[HSE] K4HfSe4 [I-42m, tetragonal]: formation energy per atom = -1.4 eV/atom
[r²SCAN] CsKS [P4/nmm]: volume per atom = 36 Å^3/atom
[r²SCAN] Ba2CePaO6 [C2/m]: volume per atom = 18 Å^3/atom
[GGA-PBE] Sc2Ir6B3 [R-3m, rhombohedral]: volume per atom = 14 Å^3/atom